Simulation summary

| Formula | Symmetry | Functional | Result |
|---|---|---|---|
| Pb₄SSeTe₂ | I4/mmm | PET-OMAD-S (machine-learned potential) | ΔHf -0.42 eV atom⁻¹ |
| Ag₂RbCsSSe | Amm2 | PBEsol | conduction-band effective mass 0.45 mₑ |